DFT results

We ran LDA on NaBeAs (space group #194) and found that its E_form is -0.40 eV/atom.
We ran GGA-PBEsol on ordered Mg0.5Hg0.25Zn0.25Se (space group #8) and found that its cell parameter a is 15.44 Å, its lattice constant b is 4.184 Å, its c-axis lattice parameter is 7.217 Å, its calculated density is 5.062 g/cc, its avg. NN distance r_NN is 2.519 Å and its β (conventional cell) is 117.5 degrees.
When Ag3AsO3 (space group #161) ((0001) plane strained biaxially by +2%, remaining dimensions unchanged) is calculated with GGA-PBEsol, the harmonic mean of the directional hole effective masses is 1.155 m0, the E_strain is 5.235 meV atom⁻¹ and the mean in-plane stress σ_∥ (positive = tensile) is 3.107 GPa.
We ran SevenNet-0 (machine-learned potential) on GdScTe2 (space group #166) and found that its isotropic shear modulus μ (Hill approximation) is 22.96 GPa, its modulus of elasticity (Hill average) is 60.95 GPa, its single-crystal elastic constant C11 is 95.10 GPa, its single-crystal elastic constant C12 is 32.32 GPa, its single-crystal elastic constant C13 is 51.96 GPa and its single-crystal elastic constant C33 is 67.39 GPa.
We ran GGA-PBE on NaCuH2S2 (space group #49) ((010) plane strained biaxially by +1%, remaining dimensions unchanged) and found that its electron effective mass m* is 0.34 m0.
We ran PET-MAD-S 1.6 (machine-learned potential) on Al4C2Ge (space group R3m) and found that its atomic volume is 14.0 Å^3/atom.
When 2H-CuGaO2 (biaxial ε_∥ = -1.5%, (0001) plane) is calculated with GGA-PBE (remark: doubtful), the harmonic mean of the directional hole effective masses is 2.776 m0.
We ran GGA-PBE on CsAgO (space group I4/mmm) (started as I4/mmm) and found that its E_form is -0.75 eV/atom.
We ran PBE0@PBE on InAl2N3 (space group #156) (biaxial ε_∥ = -4.5%, (0001) plane) and found that its computed E_gap is 2.67 eV.
We ran LAK on a 2D slab of ordered W0.5Mo0.5Te2 and found that its computed min. direct gap is 1.327 eV.
We ran PBE+D3(BJ) on TiSnSe4 (space group P2/m) and found that its atomic volume is 23.4 Å^3/atom.
When ordered Sn0.125Si0.875 (space group #156) (+1.2% axial strain in the [0001] direction) is calculated with GFN1-xTB (tight binding), the atomic volume is 23.2 Å^3/atom.